Calculated properties

a shorted capacitor of tetragonal (P4mm) BaTiO3 (001) on SrO-ended SrRuO3(001) and under Ir(001) (17 cation planes thick, ending in TiO2, cubic perovskite SrRuO3 and fcc Ir strained to fit the film, abrupt single-domain model, polarized away from the top interface, reached by spontaneous reversal from the opposite polarity) was studied in RPBE on r2SCAN+rVV10 geometries (remark: the same calculation in HSE06 missed its lab check; sensitive to spin; a band edge is near the Fermi level in r2SCAN+rVV10, so carriers may spill into the film), where its electron Schottky barrier height with polarization pointing away from the interface equals 0.35 eV, its electron barrier height for polarization directed toward the interface equals 0.06 eV, its hole barrier height for polarization directed away from the interface equals 1.56 eV and its depth of the valence-band maximum below the electrode Fermi level (P toward the interface) equals 1.84 eV.
a short-circuited RuAl(110)/Hf$_{0.5}$Zr$_{0.5}$O$_2$(001)/RuAl(110) capacitor with a ferroelectric Pca2_1 film (8 cation planes thick, ordered alloy, CsCl-type RuAl strained to fit the film, abrupt single-domain model, polarization counted from cubic fluorite, with 1/2 O removed and 1/2 F added for each outermost cation at its top interface, polarized away from the top interface) was studied in LDA on r2SCAN+rVV10 geometries (remark: the same calculation in HSE06 missed its lab check), where its electron Schottky barrier height with polarization pointing away from the interface equals 1.23 eV, its electron barrier height for polarization directed toward the interface equals 1.39 eV, its hole barrier height for polarization directed away from the interface equals 2.77 eV and its depth of the valence-band maximum below the electrode Fermi level (P toward the interface) equals 2.61 eV.